At the r2SCAN level, Sc3PtN (space group Pnma) shows a volume-normalised absorption cross-section of a small spherical particle in water over 400–700 nm of 15 μm²/μm³ and a volume-normalised absorption cross-section of a small spherical particle in water over 700–1350 nm of 9.4 μm²/μm³.
At the r2SCAN+U+rVV10 level, TlCaCo2Br8 (space group P-1) shows a Co–Br nearest-neighbor distance of 2.39 angstrom, a Ca–Br nearest-neighbor distance of 2.85 angstrom and a Tl–Br nearest-neighbor distance of 3.43 angstrom.
At the r2SCAN level, Zr5GaSb2 (space group I4/mcm) shows a DOS(EF) (with SOC) of 0.52 per eV per atom.
At the r2SCAN level, Cu2MnSnTe2S2 (space group C2) shows a VB1–VB2 splitting in the spin channel of the VBM of 0.02 eV.